[r2SCAN meta-GGA] InAlBP3 (No. 44): enthalpy of formation = -0.23 eV per atom
[SevenNet-l3i5 (machine-learned potential)] ordered Sc0.25Ga0.25Al0.5N (No. 8): enthalpy of formation = -1.21 eV per atom
[r2SCAN+D3(BJ)] W2TaSe6 (No. 8): enthalpy of formation = -0.71 eV per atom
[r2SCAN meta-GGA] NaLi2IrH6 (No. 164): enthalpy of formation = -0.49 eV per atom
[r2SCAN meta-GGA] Ca2Pt6Si (No. 12): enthalpy of formation = -0.91 eV per atom
[optB88-vdW] HfTiS2Se2 (Cm) (remark: doubtful: it includes the strain energy of another functional's geometry): enthalpy of formation = -1.45 eV per atom
[DFT (PBEsol)] Ba4NiNbO8 (No. 65): enthalpy of formation = -2.59 eV per atom
[HSE06 hybrid DFT] ordered Ca2Sn0.5Ge0.5Te3 (No. 12): enthalpy of formation = -1.24 eV per atom
[DFT (PBEsol)] Ga2Al3NAs4 (No. 160): enthalpy of formation = -0.34 eV per atom
[SG4] Pb2Cd3SeTe4 (No. 107) (remark: doubtful: it includes the strain energy of another functional's geometry): enthalpy of formation = -0.27 eV per atom
[HSE06 hybrid DFT] LaF3 (No. 194): enthalpy of formation = -4.37 eV per atom [lab value: LaF3 (hexagonal, P-3c1): formation enthalpy = -1700 kJ/mol (298 K)]
[PET-OMat-S (machine-learned potential)] LuZrSi2 (Amm2): enthalpy of formation = -0.84 eV per atom
[DFT (PBEsol)] SrPd2O6 (No. 162) (remark: doubtful: two programs disagree under PBEsol): enthalpy of formation = -0.94 eV per atom
[r2SCAN+D3(BJ)] TiPt2Se4Te2 (No. 8): enthalpy of formation = -0.64 eV per atom
[rev-vdW-DF2] MnGeSe4 (No. 10), spins ferromagnetic: enthalpy of formation = -0.30 eV per atom
[rSCAN] Sc2RuAlO6 (No. 148) (remark: doubtful: it includes the strain energy of another functional's geometry): enthalpy of formation = -2.93 eV per atom